the reaction CHCHCHCHCHC* → CCHCHCHCHC* + H* on Rh(111) by optB88-vdW//rev-vdW-DF2 (remark: not checked against measurements) -> surface reaction energy ΔE, each adsorbate in its own cell -0.16 eV
gas-phase reaction MoO2Br2 + cyclo[NHSiH2NHSiH2] → MoO(cyclo[NSiH2NHSiH2])(OH)Br2, second reactant: a molecular model of a silazane ring of two Si; surface modeled: silicon nitride by ωB97X-D3(BJ) -> Hirshfeld stockholder charge of the first reactant's molybdenum atom 0.83 e
amorphous InGaZnO_x (In/Ga/Zn molar ratio 1/2/1), O vacancy holding one H (charge 0; as H on metal; the missing O was bonded to 1 In and 2 Ga; nearest metals Ga at 1.9 Å, Ga at 1.9 Å, Zn at 3.0 Å, Ga at 3.1 Å and Ga at 3.2 Å) by HSE06 on r2SCAN geometries (remark: not checked against measurements; a learned potential made the glass; this form is never the stable one in HSE06) -> overall ESR hyperfine broadening from In, Ga and H nuclei (standard deviation σ) 568.0 mT, rms width of the whole ESR spectrum from In, Ga and H hyperfine coupling with the dominant nucleus omitted 41.5 mT, spin participation ratio (as a fraction of a cell of about 170 atoms) 0.032
amorphous phase of InGaZnO4 (270 K/ps quench), O atom (bonded to 1 In and 2 Ga; 3.78 Å from the defect) at an O vacancy (charge +2; the missing O was bonded to 1 Ga and 2 Zn; nearest metals Zn at 2.2 Å, Zn at 2.4 Å, Ga at 2.5 Å, Ga at 2.7 Å and Ga at 2.7 Å) by r²SCAN (remark: such values missed their lab check; a learned potential made the glass; includes a lasting rearrangement of the glass) -> ¹⁷O quadrupolar coupling constant C_Q 4.69 MHz, quadrupole asymmetry parameter η 0.77
P21/c-phase ZrO2 doped with silicon (3.12% of cations) and containing uncompensated oxygen vacancies (1.56% of oxygen sites), fully relaxed, single Zr31SiO63 SQS by HSE (remark: not checked against measurements) -> shortest pseudocubic lattice parameter 5.141 Å, pseudocubic lattice parameter b_pc, with a_pc ≤ b_pc ≤ c_pc 5.163 Å, longest cell edge in the pseudocubic setting 5.336 Å
dissociative electron capture by gaseous RuOI to give RuO⁻ and atomic iodine by CCSD(T)//ωB97X-D3(BJ) (remark: not checked against measurements; some of this molecule's thresholds have a large triples correction; a ground state's spin is unsure) -> thermochemical reaction threshold ΔE(0 K) 1.06 eV
amorphous InGaZnO_x (In/Ga/Zn molar ratio 2/2/1), O atom (bonded to 2 In, 1 Ga and 1 Zn; 2.78 Å from the defect) at interstitial H (charge +1; as a hydroxyl; nearest metals Ga at 2.3 Å, Zn at 2.6 Å, Ga at 2.9 Å, In at 3.1 Å and Ga at 3.2 Å) by LAK on r2SCAN geometries (remark: such values missed their lab check; a learned potential made the glass; includes a lasting rearrangement of the glass) -> ¹⁷O quadrupolar coupling constant C_Q 3.26 MHz
amorphous In-Zn oxide (In:Zn = 2:1), In atom (bonded to 5 O; 3.50 Å from the defect) (the higher in shift of 2 such) at interstitial H (charge -1; as H on metal; nearest metals Zn at 1.6 Å, Zn at 1.7 Å, In at 3.0 Å, Zn at 3.3 Å and In at 3.4 Å) by r²SCAN (remark: not checked against measurements; a learned potential made the glass; usually not the lowest form at this charge; without the cell's charged background, about 0.2 eV higher per unit of positive charge; with the core hole its sign may differ) -> initial-state In 1s core-level shift (CLS) from the mean In binding energy in the defect-free film 0.55 eV, defect-induced initial-state shift in the In 1s binding energy of the same atom 0.16 eV
dissociative electron capture by gaseous SnOI to give SnO⁻ and atomic iodine by ωB97M-V//ωB97X-D3(BJ) (remark: not checked against measurements) -> thermochemical reaction threshold ΔE(0 K) 0.11 eV
P substituting for Co at the coincidence interface of Si-terminated CoSi2(111) with Ta-terminated WC-type TaN(0001), one impurity atom per 0.86 nm², near-coincidence match of 7:12 surface cells, in-plane rotation 10.9°, misfit accommodated by straining TaN -2.2% and -2.2% by r²SCAN (remark: not checked against measurements; an idealized interface, with no sites tried inside the TaN; the conductor would break within itself first) -> E_seg^FS, substitutional solute from bulk CoSi2 to the CoSi2 fracture surface (negative = bound) -1.50 eV
surface reaction CH3C(C)NCCHN_ads → CH3C(C)NC_ads + HCN_ads at the Al/Co-terminated (110) surface of CoAl by harmonic transition-state theory on rev-vdW-DF2 (remark: this method missed its lab check on barriers) -> base-10 logarithm of the forward reaction rate constant in s⁻¹ at 200 °C 0.8, base-10 logarithm of the forward reaction rate constant in s⁻¹ at 300 °C 3.0, base-10 logarithm of the forward reaction rate constant in s⁻¹ at 400 °C 4.6
Mo2N (I4_1/amd), Co replacing N by r²SCAN (remark: not checked against measurements; the host's order may not be its lowest; the perfect host can distort, which makes this less sure) -> heat of solution of cobalt (references: bulk Co, N2) 4.14 eV
RuAl (Pm-3m), Hf on Ru's site at the antiphase boundary on (112), with a shift of 1/2[11-1], after sliding sideways from the ideal structure by PBEsol on r2SCAN geometries (remark: not checked against measurements) -> segregation energy at the site closest to the fault plane (negative = bound) -0.847 eV
gaseous PtI4, name: platinum tetraiodide by ωB97M-V//ωB97X-D3(BJ) -> ground-state spin multiplicity (2S + 1) 3
MoN/o-Hf0.5Zr0.5O2/MoN stack in short circuit ((001)-oriented Pca2_1 film, N-terminated (0001) electrodes), 8 cation layers thick, ordered alloy, NiAs-type MoN strained to match the film, abrupt interfaces, single domain, polarization relative to cubic fluorite by r2SCAN+rVV10 (remark: this method missed its lab check; the electrode is strained by up to 8.1%; an electrode reconstructed; includes any change in the interface's bonding) -> switching-induced shift of the electron injection barrier (P away from minus toward the electrode) -0.35 eV, change in electron Schottky barrier height on polarization reversal, scaled to a thick film (P away from minus toward the electrode) -0.32 eV, effective screening length of the metal–ferroelectric interface -0.026 Å
α-GaN, F replacing N complexed with As replacing N, most stable geometry for each charge state by HSE (remark: not checked against measurements) -> formation energy change ΔE_form of the defect in charge state 0 for a -1.5% hydrostatic change in cell volume 425 meV, formation energy change ΔE_form of the defect in charge state 0 for a +1.5% hydrostatic change in cell volume -417 meV, strain-induced shift in formation energy under -2% in-plane biaxial strain on (001), charge state q = 0 669 meV, strain-induced shift in formation energy under +2% in-plane biaxial strain on (001), charge state q = 0 -724 meV, ΔE_form (-1% strain, uniaxial stress ∥ [100], q = 0, most stable orientation) 12 meV, ΔE_form (+1% strain, uniaxial stress ∥ [100], q = 0, most stable orientation) -194 meV